Task: estimate the HSE result for a defect pair of a substitutional O impurity at the C site and C on the Si site in 3C-silicon carbide (3C polytype, charge +1, spin 1/2, about C3v symmetry, nucleus: Si with 4 C at 1.87 to 1.92 Å, 2.67 Å from the atom with the most spin, mean of 3 alike) (remark: the isotropic part lacks core polarization).
Answer: smallest-magnitude principal value of the ²⁹Si hyperfine tensor -45.4 MHz, intermediate-magnitude principal value of the ²⁹Si hyperfine tensor -46.8 MHz and largest-magnitude principal value of the ²⁹Si hyperfine tensor -56.4 MHz

Task: estimate the HSE result for Ga on Si's site next to Te on Si's site in diamond cubic Si in Fd-3m (charge 0, spin 1/2, about C3v symmetry, nucleus: Si with 4 Si at 2.36 Å, 4.48 Å from the atom with the most spin, mean of 3 alike, the lower in isotropic coupling's size of 2 such) (remark: the cell is far too small for this state; sensitive to the k-mesh; the isotropic part lacks core polarization).
Answer: smallest-magnitude principal value of the ²⁹Si hyperfine tensor -13.0 MHz, intermediate-magnitude principal value of the ²⁹Si hyperfine tensor -13.0 MHz and largest-magnitude principal value of the ²⁹Si hyperfine tensor -13.5 MHz